First-principles data

Q: What does MS1 give for NbAs (space group P4/nmm)?
A: The density of states within about 0.2 eV of the Fermi energy is 0.391 states/eV per atom and the mean Fermi speed is 4.021 10⁵ m/s.

Task: estimate the SOGGA result for MoSi2-type AlAu2 (+1% equibiaxial strain in (001)).
Answer: frequency of the lowest Γ-point optical mode (negative values denote imaginary frequencies) 98.37 cm-1

Task: estimate the HSE06 result for Rb2HOCl (space group P21/m).
Answer: electron effective mass m* 0.44 mₑ

Task: estimate the GFN1-xTB (tight binding) result for AlB3N4 (space group P-43m) (-1% uniaxial strain along [110]).
Answer: volume 7.2 Å3/atom